Crystal	System	Functional	Mean bond length of Be (inside a domain) [Å]	Mean bond length of Be (at the wall) [Å]	Mean bond length of Be (at the moving wall's transition state) [Å]
(31-40)-oriented 180° domain wall in BeO with the wurtzite structure	IDB* structure, kink-kink separation 3.5 cells, kink-mediated wall motion using the existing kinks, ε_biax = +4% (⊥ polar axis)	r²SCAN+rVV10	1.679	1.675	1.679